DFT results

compound  space group  theory  result
monoclinic GaPd$_{8}$Mg$_{2}$  C2/m, #12  DFT-r2SCAN  Pd–Ga nearest-neighbor distance 2.57 Å; Mg–Pd nearest-neighbor distance 2.65 Å
Sc2IrSi3  Cm  DFT-r2SCAN  volume 16.2 A^3/atom
monoclinic ZnTeO$_{3}$ (zinc tellurite)  P2$_{1}$/c, #14  r2SCAN + spin-orbit coupling  valence-band spin-splitting energy 0.00 meV; valence-band spin-splitting coefficient α 0.00 eV Å; magnitude of the conduction-band spin splitting 0.00 meV; spin-splitting coefficient α for conduction electrons 0.00 eV Å
orthorhombic ZnAu$_{5}$Ag$_{6}$  Immm, #71  DFT-r2SCAN  average interband ε₂ between 800 and 2500 nm 15
tetragonal Sn$_{2}$GaMgSr  I-4m2, #119  DFT-r2SCAN  ⟨V$_{Bader}$⟩(Sr) 21.7 Å3; ⟨V$_{Bader}$⟩(Mg) 7.6 Å3; ⟨V$_{Bader}$⟩(Ga) 26.5 Å3; ⟨V$_{Bader}$⟩(Sn) 40.1 Å3
rhombohedral MnBaNa$_{2}$F$_{6}$  R3, #146  r2SCAN+U shifted to the HSE06 gap  direct-transition absorption onset at α = 1 × 10⁴ cm⁻¹ 6.54 eV; calculated absorption onset energy minus bandgap 1.36 eV; direct-transition absorption onset at α = 10 × 10⁴ cm⁻¹ 8.69 eV; direct absorption coefficient at 589 nm 0.00 per μm; ideal solar cell efficiency for a 0.5 μm thick absorber with direct absorption only 0.0 %
triclinic HfRb$_{4}$O$_{4}$  P-1, #2  DFT-r2SCAN  electron density-of-states effective mass 0.48 m_e; effective density of states in the conduction band at 300 K 8.3e+18 cm⁻³; energy separation between the two lowest conduction bands 1.36 eV; effective mass (holes) 8.7 m_e; density of states effective mass of holes 8.4 m_e; N$_{V}$ (300 K) 6.1e+20 cm⁻³
CuNpCl6  C2/m  r2SCAN+rVV10  electron effective mass at 5° from [101] 9.2 m_e; electron effective mass along the b axis 9.3 m_e
cubic Hg$_{3}$NaK$_{4}$F$_{12}$  Im-3m, #229  DFT-r2SCAN  plasma frequency ω$_{p}$ 1.28 eV; rms band velocity at the Fermi level 2.11 ×10⁵ m/s; ρλ 67.8 ×10⁻¹⁶ Ω m²; transport spin polarization P$_{t}$ -97 %
MnPd3Au2  Cmmm  DFT-r2SCAN  formation energy from the elements -0.32 eV/atom
orthorhombic Hf$_{2}$YLiN$_{4}$  Cmcm, #63  DFT-r2SCAN  m$_{h}$* (∥ c) 0.41 m_e; effective hole mass parallel to b 2.8 m_e; effective mass of holes in the a direction 3.5 m_e
Hg3MnTe4  P-43m  r2SCAN+rVV10  mean combined spin moment of each Mn atom and the polarization it induces 5 μ_B